Q: What does DFT-PBE give for GeSi2N4 [Imma]?
A: The computed max. energy gap near EF is 1.960 eV and the computed ε(lowest unoccupied) − ε(highest occupied) is 1.960 eV.

Q: What does HSE06@PBE give for boron nitride (BN) [Fmm2] (biaxially strained by +0.75% in the (010) plane)?
A: The computed max. energy gap near EF is 4.561 eV and the computed ε(lowest unoccupied) − ε(highest occupied) is 4.561 eV.
Experimentally, unstrained BN (hexagonal, P63/mmc) has a band gap of 6.4 eV (approximate).